- scandium trialuminide (space group Pm-3m, no. 221), I bound to the Sc vacancy, I next to 3 Sc and 9 Al, one Al atom moved from its own site to a site of Sc, including the vacancy's formation, I taken from I2 gas, removed Sc referred to the pure element: RPBE on rescaled r²SCAN geometries (remark: not checked against measurements) solution energy without ZPE correction 5.23 eV, energy of solution corrected for zero-point vibrations using r2SCAN frequencies 5.24 eV
- zirconium nitride (space group Fm-3m, no. 225), cobalt-for-zirconium substitution (Co(Zr)), rich limits set by the pure elements or spontaneous vacancies, ignoring other compounds: r2SCAN meta-GGA (remark: not checked against measurements) heat of solution of bulk cobalt at the Zr-rich limit 3.09 eV, heat of solution of bulk cobalt at the N-rich limit 0.87 eV
- titanium disilicide (space group Fddd, no. 70), cobalt-for-silicon substitution (Co(Si)), rich limits set by the pure elements or spontaneous vacancies, ignoring other compounds: RPBE on r²SCAN geometries (remark: not checked against measurements) heat of solution of bulk cobalt at the Ti-rich limit 0.53 eV, heat of solution of bulk cobalt at the Si-rich limit 1.31 eV
- Si4O5N2 glass, one NH3 molecule, at one cell's lowest site, centred 2.43 Å from the nearest atom of the undisturbed glass, closest contact N to Si 1.84 Å: r²SCAN on r²SCAN+rVV10 geometries (remark: not checked against measurements; a learned potential made the glass; bonds of the glass change) E(host + dissolved gas) − E(host) − E(free gas) -1.73 eV
- titanium trialuminide (space group I4/mmm, no. 139), molybdenum-for-aluminum substitution (Mo(Al)), the lowest of the inequivalent sites: PBEsol on r²SCAN geometries (remark: not checked against measurements) solution energy of Mo relative to bulk Mo and bulk Al 0.98 eV
- ruthenium aluminide (space group Pm-3m, no. 221), He bound to the Ru vacancy, He next to 8 Al and 6 Ru, including the vacancy's formation, He taken from He gas, removed Ru referred to the pure element: r2SCAN meta-GGA (remark: not checked against measurements) solution energy without ZPE correction 3.36 eV, dissolution energy including zero-point vibrational energy 3.44 eV
- Al_i in amorphous TiB2, relaxed from the largest voids, mean over sites: r2SCAN meta-GGA (remark: not checked against measurements; a learned potential made the glass; the glass settled further at some sites) solution energy relative to bulk Al -0.09 eV
- Cu_i in amorphous Y2O3, charge 0, mean over cells' lowest sites: r2SCAN meta-GGA (remark: not checked against measurements; a learned potential made the glass; charge or spin leaves the guest in some cells; the glass settled further in some cells) solution energy relative to bulk Cu 1.58 eV, solution energy relative to a free Cu atom -2.32 eV
- Ir_i in amorphous SiO2, charge -1, Fermi level at mid-gap, mean over cells' lowest sites: HSE06 on r²SCAN geometries (remark: not checked against measurements; a learned potential made the glass) solution energy relative to a free Ir atom -0.32 eV
- organosilicate glass (SiCOH) with CH2 as a quarter of its bridges (modelled as Si32C16O48H32), one HCl molecule, at one cell's lowest site, centred 2.78 Å from the nearest atom of the undisturbed glass, closest contact H to O 1.92 Å: r²SCAN+rVV10 (remark: not checked against measurements; the glass is a bond-switching model) E(host + dissolved gas) − E(host) − E(free gas) -0.51 eV, ΔZPE of dissolution 0.05 eV
- titanium diboride (space group P6/mmm, no. 191), silver-for-boron substitution (Ag(B)): RPBE on r²SCAN geometries (remark: not checked against measurements; may not be converged with the cell's size) solution energy of Ag relative to bulk Ag and bulk B 7.26 eV
- Ga interstitial in a-SiBCN with 8% H, charge +1, Fermi level at mid-gap, mean over cells' lowest sites: DD-PBE0 on r²SCAN geometries (remark: not checked against measurements; the glass is a bond-switching model; the guest binds to a flaw of the glass in some cells; the glass settled further in some cells) solution energy relative to a free Ga atom -2.68 eV
- interstitial Rh in a-SiCN:H with 39 at.% H, charge 0, mean over cells' lowest sites: PBEsol on r²SCAN geometries (remark: not checked against measurements; the glass is a bond-switching model) solution energy relative to bulk Rh 1.97 eV, solution energy relative to a free Rh atom -4.71 eV
- dititanium nitride (space group P42/mnm, no. 136), lithium interstitial (Li(i)): optB86b-vdW on r²SCAN geometries (remark: not checked against measurements) solution energy of Li relative to bulk Li 3.38 eV
- cobalt monosilicide (space group P213, no. 198), oxygen interstitial (O(i)), most stable site, O next to 2 Si and 2 Co, O taken from H2O with release of H2: RPBE on rescaled r²SCAN geometries (remark: not checked against measurements) solution energy without ZPE correction 3.86 eV, energy of solution corrected for zero-point vibrations using r2SCAN frequencies 3.69 eV
- interstitial Tl in a-SiCN:H with 39 at.% H, charge +1, Fermi level at mid-gap, mean over cells' lowest sites: r²SCAN+rVV10 on r²SCAN geometries (remark: not checked against measurements; the glass is a bond-switching model; the glass settled further in some cells) solution energy relative to bulk Tl 0.98 eV, solution energy relative to a free Tl atom -1.37 eV
- interstitial Sn in a-SiCN:H with 39 at.% H, charge 0, mean over cells' lowest sites: PBEsol on r²SCAN geometries (remark: not checked against measurements; the glass is a bond-switching model) solution energy relative to bulk Sn 1.32 eV, solution energy relative to a free Sn atom -2.24 eV
- CuAl2 (space group I4/mcm), Fe on Al's site, rich limits set by the pure elements or spontaneous vacancies, ignoring other compounds: r2SCAN meta-GGA (remark: not checked against measurements) heat of solution of bulk iron at the Cu-rich limit 0.53 eV, heat of solution of bulk iron at the Al-rich limit 0.77 eV
- hydrogenated amorphous carbon (a-C:H, 36 at.% H, C96H54 cell), one HCl molecule, at one cell's lowest site, centred 2.66 Å from the nearest atom of the undisturbed glass, closest contact H to C 1.99 Å: r²SCAN+rVV10 (remark: not checked against measurements; the glass is a bond-switching model; for the intact gas, which may also react with the glass) E(host + dissolved gas) − E(host) − E(free gas) -0.63 eV, ΔZPE of dissolution 0.04 eV
- a-SiC:H with 42 at.% H (modeled as Si40C44H60), one H2O molecule, at one cell's lowest site, centred 2.94 Å from the nearest atom of the undisturbed glass, closest contact H to H 2.05 Å: r²SCAN on r²SCAN+rVV10 geometries (remark: not checked against measurements; the glass is a bond-switching model) E(host + dissolved gas) − E(host) − E(free gas) -0.30 eV
- WSi2 (space group I4/mmm), Na on W's site: r2SCAN meta-GGA (remark: not checked against measurements; may not be converged with the cell's size) solution energy of Na relative to bulk Na and bulk W 4.34 eV
- threefold-coordinated (sp²) amorphous BN, one Kr atom, at one cell's lowest site, centred 3.19 Å from the nearest atom of the undisturbed glass, closest contact Kr to B 3.19 Å: r²SCAN+rVV10 (remark: not checked against measurements; the glass is a bond-switching model) E(host + dissolved gas) − E(host) − E(free gas) -0.43 eV, ΔZPE of dissolution 0.01 eV
- a-SiCN:H with 21 at.% H (modeled as Si46N32C26H28), one Ar atom, at one cell's lowest site, centred 2.22 Å from the nearest atom of the undisturbed glass, closest contact Ar to H 2.26 Å: r²SCAN+rVV10 (remark: not checked against measurements; the glass is a bond-switching model) E(host + dissolved gas) − E(host) − E(free gas) 0.10 eV, ΔZPE of dissolution 0.02 eV
- AlN glass, one N2 molecule, at one cell's lowest site, centred 2.11 Å from the nearest atom of the undisturbed glass, closest contact N to Al 1.90 Å: r²SCAN+rVV10 (remark: not checked against measurements; a learned potential made the glass; for the intact gas, which may also react with the glass; the gas is partly an ion, which semilocal DFT favours) E(host + dissolved gas) − E(host) − E(free gas) 2.52 eV, ΔZPE of dissolution 0.08 eV